compound, space group, theory, result
Co₂RuTa₄Se₁₂, C2/m, r²SCAN+rVV10, states at Fermi level with spin-orbit coupling 0.24 per eV per atom
Ca₂MgPd₃Sb₄, P4̄m2, DFT (r2SCAN), states at Fermi level with spin-orbit coupling 0.39 per eV per atom
Pt₂Ga, Fm3̄m, DFT (r2SCAN), states at Fermi level with spin-orbit coupling 0.34 per eV per atom
Hf2ZrTaN4, P2/m, DFT (r2SCAN), states at Fermi level with spin-orbit coupling 0.34 per eV per atom; cohesive energy with spin-orbit coupling 7.21 eV/atom